r²SCAN run on GaMo₄Te₄S₄ (F4̄3m, No. 216) finished: number of 4s electrons per gallium atom in filled states = 1.1, gallium 4s band centre (filled states only, valence band top at zero) = -7.67 eV, number of 4p electrons per gallium atom in filled states = 2.0, number of 4d electrons per molybdenum atom in filled states = 5.2, molybdenum 4d band centre (filled states only, valence band top at zero) = -2.55 eV, number of 5s electrons per tellurium atom in filled states = 1.7
r²SCAN run on Sr6Al2Bi (Immm) finished: number of 3p electrons per aluminum atom in filled states = 3.2, occupied Al 3p band center relative to the Fermi level = -1.06 eV, number of 6s electrons per bismuth atom in filled states = 1.9, occupied Bi 6s band center relative to the Fermi level = -10.62 eV, number of 6p electrons per bismuth atom in filled states = 4.8, occupied Bi 6p band center relative to the Fermi level = -2.10 eV
r2SCAN+rVV10 run on Tl₂OsBr₂Cl₄ (C2/m, No. 12) finished: number of 6s electrons per thallium atom in filled states = 2.0, thallium 6s band centre (filled states only, valence band top at zero) = -4.19 eV, number of 6p electrons per thallium atom in filled states = 0.8, number of 5d electrons per osmium atom in filled states = 6.1, osmium 5d band centre (filled states only, valence band top at zero) = -3.51 eV, number of 4p electrons per bromine atom in filled states = 5.2
r²SCAN run on Sc2MnFeSi2C (Cm) finished: number of 3p electrons per silicon atom in filled states = 3.2, occupied Si 3p band center relative to the Fermi level = -3.49 eV, number of 2p electrons per carbon atom in filled states = 3.4, occupied C 2p band center relative to the Fermi level = -3.77 eV
r²SCAN run on CaLaCuAu (F4̄3m, No. 216) finished: number of 5d electrons per lanthanum atom in filled states = 2.8, occupied La 5d band center relative to the Fermi level = -2.02 eV, number of 4f electrons per lanthanum atom in filled states = 0.2, occupied La 4f band center relative to the Fermi level = -2.11 eV, number of 3d electrons per copper atom in filled states = 9.8, occupied Cu 3d band center relative to the Fermi level = -2.84 eV
r2SCAN+rVV10 run on C₁₇H₁₃F₅N₂O₂ (P1̄, No. 2) finished: number of 2p electrons per nitrogen atom in filled states = 3.7, nitrogen 2p band centre (filled states only, valence band top at zero) = -5.65 eV, number of 2p electrons per fluorine atom in filled states = 5.2, fluorine 2p band centre (filled states only, valence band top at zero) = -6.58 eV
r2SCAN+rVV10 run on Bi (bismuth) (Pnma, No. 62) finished: number of 6s electrons per bismuth atom in filled states = 1.9, occupied Bi 6s band center relative to the Fermi level = -10.88 eV, number of 6p electrons per bismuth atom in filled states = 3.1, occupied Bi 6p band center relative to the Fermi level = -2.66 eV
r2SCAN+rVV10 run on InSbTe₂ (P2₁/m, No. 11) finished: number of 5s electrons per indium atom in filled states = 1.6, occupied In 5s band center relative to the Fermi level = -4.09 eV, number of 5p electrons per indium atom in filled states = 1.5, number of 5s electrons per antimony atom in filled states = 1.9, occupied Sb 5s band center relative to the Fermi level = -9.05 eV, number of 5p electrons per antimony atom in filled states = 2.9